DFT results

Q: What does PBEsol+SOC give for TiNi3In2 in P4/mmm?
A: The electronic density of states near the Fermi level (within about 0.2 eV) is 0.388 states/eV per atom.

Q: What does TPSS give for Re<sub>2</sub>CoZn in P4mm (on the lattice of Mn2CoZn)?
A: The electronic density of states near the Fermi level (within about 0.2 eV) is 0.877 states/eV per atom and the average electron speed at the Fermi level is 2.483 10⁵ m/s.

Q: What does DFT (r2SCAN) give for CaMn<sub>2</sub>As<sub>2</sub> in P2<sub>1</sub>/m?
A: The electronic density of states near the Fermi level (within about 0.2 eV) is 0.359 states/eV per atom, the spin polarization near E<sub>F</sub> is 53.04 % and the max. atomic spin moment m<sub>s</sub> is 4.194 μB.

Task: estimate the mBEEF result for germanium monoselenide in Cmcm.
Answer: electronic density of states near the Fermi level (within about 0.2 eV) 0.052 states/eV per atom